{"formula": "Rh6SrSiAs3", "sg": "P-6m2, no. 187", "xc": "r2SCAN meta-GGA", "volume-specific absorption cross-section σ_abs/V of a small sphere in H₂O (400–700 nm) [μm²/μm³]": 13, "volume-specific absorption cross-section σ_abs/V of a small sphere in H₂O (700–1350 nm) [μm²/μm³]": 4.7}
{"formula": "PtPd3Y2Ge4", "sg": "P-4m2, no. 115", "xc": "r2SCAN meta-GGA", "volume-specific absorption cross-section σ_abs/V of a small sphere in H₂O (400–700 nm) [μm²/μm³]": 24, "volume-specific absorption cross-section σ_abs/V of a small sphere in H₂O (700–1350 nm) [μm²/μm³]": 6.0}
{"formula": "Ga2ZnAgBa", "sg": "I-4m2, no. 119", "xc": "r2SCAN meta-GGA", "volume-specific absorption cross-section σ_abs/V of a small sphere in H₂O (400–700 nm) [μm²/μm³]": 21, "volume-specific absorption cross-section σ_abs/V of a small sphere in H₂O (700–1350 nm) [μm²/μm³]": 6.1}
{"formula": "Al3PtY3Ge2", "sg": "P-62m, no. 189", "xc": "r2SCAN meta-GGA", "volume-specific absorption cross-section σ_abs/V of a small sphere in H₂O (400–700 nm) [μm²/μm³]": 10, "volume-specific absorption cross-section σ_abs/V of a small sphere in H₂O (700–1350 nm) [μm²/μm³]": 4.0}
{"formula": "MgTaB4", "sg": "Immm", "xc": "r2SCAN meta-GGA", "volume-specific absorption cross-section σ_abs/V of a small sphere in H₂O (400–700 nm) [μm²/μm³]": 17, "volume-specific absorption cross-section σ_abs/V of a small sphere in H₂O (700–1350 nm) [μm²/μm³]": 6.6}
{"formula": "GaSc6Te5", "sg": "C2/m, no. 12", "xc": "r2SCAN+rVV10", "volume-specific absorption cross-section σ_abs/V of a small sphere in H₂O (400–700 nm) [μm²/μm³]": 15, "volume-specific absorption cross-section σ_abs/V of a small sphere in H₂O (700–1350 nm) [μm²/μm³]": 9.2}
{"formula": "Ru6UP4", "sg": "P-6m2, no. 187", "xc": "r2SCAN meta-GGA", "volume-specific absorption cross-section σ_abs/V of a small sphere in H₂O (400–700 nm) [μm²/μm³]": 9.9, "volume-specific absorption cross-section σ_abs/V of a small sphere in H₂O (700–1350 nm) [μm²/μm³]": 3.7}
{"formula": "Rh4YLa2Ge3", "sg": "P-4m2, no. 115", "xc": "r2SCAN meta-GGA", "volume-specific absorption cross-section σ_abs/V of a small sphere in H₂O (400–700 nm) [μm²/μm³]": 13, "volume-specific absorption cross-section σ_abs/V of a small sphere in H₂O (700–1350 nm) [μm²/μm³]": 6.5}
{"formula": "Ga5Zn2Ag4", "sg": "C2/m, no. 12", "xc": "r2SCAN meta-GGA", "volume-specific absorption cross-section σ_abs/V of a small sphere in H₂O (400–700 nm) [μm²/μm³]": 7.0, "volume-specific absorption cross-section σ_abs/V of a small sphere in H₂O (700–1350 nm) [μm²/μm³]": 1.9}
{"formula": "ZnNi3Mg2", "sg": "R-3m, no. 166", "xc": "r2SCAN meta-GGA", "volume-specific absorption cross-section σ_abs/V of a small sphere in H₂O (400–700 nm) [μm²/μm³]": 22, "volume-specific absorption cross-section σ_abs/V of a small sphere in H₂O (700–1350 nm) [μm²/μm³]": 4.3}
{"formula": "La2Pt2Ag3", "sg": "C2/m", "xc": "r2SCAN meta-GGA", "volume-specific absorption cross-section σ_abs/V of a small sphere in H₂O (400–700 nm) [μm²/μm³]": 18, "volume-specific absorption cross-section σ_abs/V of a small sphere in H₂O (700–1350 nm) [μm²/μm³]": 7.0}
{"formula": "MgAu5Zn", "sg": "P4/mmm", "xc": "r2SCAN meta-GGA", "volume-specific absorption cross-section σ_abs/V of a small sphere in H₂O (400–700 nm) [μm²/μm³]": 26, "volume-specific absorption cross-section σ_abs/V of a small sphere in H₂O (700–1350 nm) [μm²/μm³]": 1.7}
{"formula": "Cu5Pd6Si", "sg": "Cmmm, no. 65", "xc": "r2SCAN meta-GGA", "volume-specific absorption cross-section σ_abs/V of a small sphere in H₂O (400–700 nm) [μm²/μm³]": 21, "volume-specific absorption cross-section σ_abs/V of a small sphere in H₂O (700–1350 nm) [μm²/μm³]": 4.5}
{"formula": "Pt2MnMg", "sg": "P4/mmm, no. 123", "xc": "r2SCAN meta-GGA", "volume-specific absorption cross-section σ_abs/V of a small sphere in H₂O (400–700 nm) [μm²/μm³]": 19, "volume-specific absorption cross-section σ_abs/V of a small sphere in H₂O (700–1350 nm) [μm²/μm³]": 4.5}
{"formula": "Al2Sr3", "sg": "Cmmm, no. 65", "xc": "r2SCAN meta-GGA", "volume-specific absorption cross-section σ_abs/V of a small sphere in H₂O (400–700 nm) [μm²/μm³]": 37, "volume-specific absorption cross-section σ_abs/V of a small sphere in H₂O (700–1350 nm) [μm²/μm³]": 8.1}
{"formula": "InCuRhMg", "sg": "F-43m, no. 216", "xc": "r2SCAN meta-GGA", "volume-specific absorption cross-section σ_abs/V of a small sphere in H₂O (400–700 nm) [μm²/μm³]": 26, "volume-specific absorption cross-section σ_abs/V of a small sphere in H₂O (700–1350 nm) [μm²/μm³]": 5.6}
{"formula": "PdAg", "sg": "P-6m2", "xc": "r2SCAN meta-GGA", "volume-specific absorption cross-section σ_abs/V of a small sphere in H₂O (400–700 nm) [μm²/μm³]": 20, "volume-specific absorption cross-section σ_abs/V of a small sphere in H₂O (700–1350 nm) [μm²/μm³]": 6.0}
{"formula": "Y6Ge3AsS2", "sg": "C2/m, no. 12", "xc": "r2SCAN meta-GGA", "volume-specific absorption cross-section σ_abs/V of a small sphere in H₂O (400–700 nm) [μm²/μm³]": 18, "volume-specific absorption cross-section σ_abs/V of a small sphere in H₂O (700–1350 nm) [μm²/μm³]": 9.7}
{"formula": "Nb2ZrGe", "sg": "Cmcm, no. 63", "xc": "r2SCAN meta-GGA", "volume-specific absorption cross-section σ_abs/V of a small sphere in H₂O (400–700 nm) [μm²/μm³]": 13, "volume-specific absorption cross-section σ_abs/V of a small sphere in H₂O (700–1350 nm) [μm²/μm³]": 4.2}
{"formula": "Rh7Ti4Si6", "sg": "Im-3m, no. 229", "xc": "r2SCAN meta-GGA", "volume-specific absorption cross-section σ_abs/V of a small sphere in H₂O (400–700 nm) [μm²/μm³]": 9.8, "volume-specific absorption cross-section σ_abs/V of a small sphere in H₂O (700–1350 nm) [μm²/μm³]": 2.7}
{"formula": "Sn2Ba", "sg": "P63/mmc, no. 194", "xc": "r2SCAN meta-GGA", "volume-specific absorption cross-section σ_abs/V of a small sphere in H₂O (400–700 nm) [μm²/μm³]": 11, "volume-specific absorption cross-section σ_abs/V of a small sphere in H₂O (700–1350 nm) [μm²/μm³]": 3.2}
{"formula": "Chevrel-phase Mo6YbS8", "xc": "r2SCAN meta-GGA", "volume-specific absorption cross-section σ_abs/V of a small sphere in H₂O (400–700 nm) [μm²/μm³]": 8.0, "volume-specific absorption cross-section σ_abs/V of a small sphere in H₂O (700–1350 nm) [μm²/μm³]": 1.5}
{"formula": "Ge5Te6", "sg": "C2/m, no. 12", "xc": "r2SCAN+rVV10", "volume-specific absorption cross-section σ_abs/V of a small sphere in H₂O (400–700 nm) [μm²/μm³]": 9.1, "volume-specific absorption cross-section σ_abs/V of a small sphere in H₂O (700–1350 nm) [μm²/μm³]": 2.8}
{"formula": "Ta2S", "sg": "P4/nmm", "xc": "r2SCAN+rVV10", "volume-specific absorption cross-section σ_abs/V of a small sphere in H₂O (400–700 nm) [μm²/μm³]": 16, "volume-specific absorption cross-section σ_abs/V of a small sphere in H₂O (700–1350 nm) [μm²/μm³]": 4.4}